When monoclinic ordered YSi1.5Ge1.5 [C2/m] (superlattice with a 2 + 2 repeat) is calculated with r²SCAN, the mean distance from Ge to its 2 nearest neighbours is 2.556 Å and the mean distance from Si to its 2 nearest neighbours is 2.469 Å.